Computed values

formula  symmetry  case  method  remark  result
InP  F-43m  interstitial sodium at an intrinsic stacking fault on the (111) plane, charge +1, relative to its lowest site in the bulk on the polar fault's lower-energy side  r2SCAN (VASP)  not checked against measurements; uncertain by about 0.005 eV from the potential step across the fault  site energy (1.7 Å from the fault's middle towards the cation face, beside 3 P and 3 In) -0.275 eV; site energy (1.8 Å from the fault's middle towards the anion face, beside 3 P and 3 In) -0.260 eV; site energy (4.7 Å from the fault's middle towards the anion face, beside 4 P) 0.023 eV; site energy (4.7 Å from the fault's middle towards the cation face, beside 4 In and 6 P) 0.153 eV; site energy (5.6 Å from the fault's middle towards the cation face, beside 4 P) -0.001 eV; site energy (11.6 Å from the fault's middle towards the cation face, beside 4 In and 6 P) 0.160 eV
gas-phase reaction Ag(OH) → Ag + OH  -  -  PBE0-D3(BJ)  -  Ag-O distance to the leaving ligand in the reactant 2.013 Å; total Wiberg-Mayer bond order to the leaving ligand 0.71; relaxed force constant of the bond that breaks 216 N/m; Bader charge on the leaving ligand in the reactant -0.56 e; electronic dissociation energy to unrelaxed fragments 222 kJ/mol
alpha-Al2O3  R-3c  ruthenium dopant on an aluminum site, net spin 1 μB at charge 0 and 0 μB at charge -1  DD-r2SCAN  -  transition level above valence band (0/-1) 5.37 eV; transition level below conduction band (0/-1) 4.78 eV
pristine Ru(0001)  -  dicarbonyl(cyclopentadienyl)(ethyl)ruthenium adsorbed on a full inhibitor layer of butanethiol (bound by BuSH → C4H9S* + ½ H2; 5.7 per nm²), less one molecule per cell,, 1.57 nm² cell  optB88-vdW//r2SCAN+rVV10  not checked against measurements  molecular adsorption energy (negative if bound) -0.81 eV